DFT results

Crystal & Space group & Case & Method & Result \\
\hline
CuZr$_4$Ge & P4/mcc & (001) slab & r²SCAN & surface energy 1.81 J/m² \\
Al$_2$MnSi & P2$_1$/c & - & r²SCAN & density 3.84 g/cm³; cohesive energy 3.93 eV/atom \\